Simulation summary

Fe$_{3}$Ir (R$\bar{3}$m)
functional: SevenNet-l3i5 (machine-learned potential)
lowest zone-center optical phonon frequency (negative if imaginary): -119.0 cm-1

K$_{2}$SnSeTe (P2$_{1}$/m)
functional: GW (G₀W₀@PBEsol)
calculated electronic band gap: 1.63 eV

HfTiCu (P4/mmm), (101) surface, 11.7 Å film
functional: HISS
calculated electronic band gap: 0.00 eV

LaPdSn$_{2}$ (Cmcm), (100) surface plane, 11.2 Å film
functional: HISS
workfunction: 3.83 eV

WB2 (R-3m), (11-20) surface, 11.7 Å film
functional: HISS+SOC
average DOS within approximately ±0.2 eV of the Fermi level: 0.133 states/eV per atom

Hf3Te (I-4), (100) surface, 11.1 Å film
functional: DFT (r2SCAN)
average DOS within approximately ±0.2 eV of the Fermi level: 0.802 states/eV per atom

Ta2MoN3 (Pmc21), (010) surface, 8.9 Å film
functional: PET-MAD-S 1.6 (machine-learned potential)
specific surface energy: 3.00 J/m²

TiMoSe$_{4}$ (Cm), nanosheet, 4 layers
functional: rVV10
workfunction: 5.75 eV